{"formula": "BaGaSiH", "sg": "P3m1", "xc": "GW (G0W0 from LDA)", "calculated band gap [eV]": 0.77}